Task: estimate the r2SCAN+rVV10 result for Br substituting for S (site 2 of 4) in MnSb2S4 in P-1 (1 in 16) (remark: not the ground state).
Answer: substitution energy E_sub 0.64 eV